First-principles data

| compound | symmetry | system | theory | remark | result |
|---|---|---|---|---|---|
| MoAl5 | #167 | aluminum vacancy | r2SCAN | this method missed its lab check on diffusion in compounds | effective formation energy (stoichiometric crystal at 300 °C) 0.93 eV |
| Al vacancy on Al-terminated θ-CuAl2(110) | - | surface atoms displaced to the lowest-energy structure found in the as-cut cell | RPBE | not checked against measurements | effective formation energy (against the bulk, stoichiometric crystal at 300 °C) 0.36 eV |
| Al adatom on Al-terminated fluorite AuAl2(111) | - | lowest-energy termination, no surface reconstruction | RPBE | not checked against measurements; this ideal face wouldn't be stable in equilibrium | effective formation energy (against the bulk, stoichiometric crystal at 300 °C) 0.11 eV |
| silicon vacancy on the Si/Ti-terminated (001) face of TiSi in the FeB structure | - | lowest-energy termination, no surface reconstruction | PBEsol | not checked against measurements; this ideal face wouldn't be stable in equilibrium | effective formation energy (against the bulk, stoichiometric crystal at 300 °C) 1.46 eV |
| AlPd | #198 | palladium-on-aluminum-site plus aluminum monovacancy pair | r2SCAN | this method missed its lab check on diffusion in compounds | effective formation energy (stoichiometric crystal at 300 °C) 3.07 eV |
| ZrSi | Cmcm | Zr vacancy | RPBE | the same calculation in r2SCAN missed its lab check on diffusion in compounds | effective formation energy (stoichiometric crystal at 300 °C) 2.10 eV |
| Ni(ads) on the MnP-type NiSi(101) surface (Si termination) | - | surface atoms displaced to the lowest-energy structure found in the as-cut cell | PBEsol | not checked against measurements; may depend on the cell's size; this form of the face wouldn't be stable in equilibrium | effective formation energy (against the bulk, stoichiometric crystal at 300 °C) 0.13 eV |
| Al8Mo3 | C2/m | interstitial Al, cell with β = 101° | PBEsol | not checked against measurements | effective formation energy (stoichiometric crystal at 300 °C) 3.81 eV |
| AlZr | #63 | aluminum vacancy | RPBE | the same calculation in r2SCAN missed its lab check on diffusion in compounds | effective formation energy (stoichiometric crystal at 300 °C) 1.99 eV |
| ScAl3 | #221 | interstitial scandium | r2SCAN | not checked against measurements; its lowest form is Sc on Al's site plus Al interstitial | effective formation energy (stoichiometric crystal at 300 °C) 4.33 eV; binding energy (positive if they attract) (Sc on Al's site and Al interstitial) 0.53 eV |
| Al adatom on Al/Cu-terminated D513 Cu2Al3(11-20) | - | bulk-terminated surface | r2SCAN | not checked against measurements; this ideal face wouldn't be stable in equilibrium | effective formation energy (against the bulk, stoichiometric crystal at 300 °C) -0.05 eV |
| Al adatom on Al-terminated D023 Al3Zr(110) | - | lowest-energy termination, no surface reconstruction | RPBE | not checked against measurements | effective formation energy (against the bulk, stoichiometric crystal at 300 °C) 0.29 eV |
| the Si vacancy on Si-terminated C40 TaSi2(10-12) | - | ideal cut, lowest-energy termination | PBEsol | not checked against measurements; uses lower magnetic states in which it wasn't relaxed; this ideal face wouldn't be stable in equilibrium | effective formation energy (against the bulk, stoichiometric crystal at 300 °C) 0.85 eV |
| Al3Ru2 | #139 | interstitial ruthenium | PBEsol | not checked against measurements; uses lower magnetic states in which it wasn't relaxed | effective formation energy (stoichiometric crystal at 300 °C) 6.12 eV |
| Al3Zr4 | #191 | interstitial aluminum | RPBE | not checked against measurements | effective formation energy (stoichiometric crystal at 300 °C) 3.94 eV |
| Sc-site vacancy at the Al2Sc(111) surface (C15, Al-terminated) | - | lowest-energy termination, no surface reconstruction | RPBE | not checked against measurements | effective formation energy (against the bulk, stoichiometric crystal at 300 °C) 2.30 eV |